Q: What does PET-OMat-S (machine-learned potential) give for RbCdCl3 [P63/mmc] (-1.5% biaxial strain in the (10-10) plane)?
A: The elastic strain energy is 1.291 meV/atom and the average in-plane stress (tensile positive) is -0.461 GPa.

Q: What does r2SCAN meta-GGA give for Co2TaTiGe2 [P4mm] (remark: without LO-TO splitting)?
A: The ω_max(Γ) is 321 1/cm.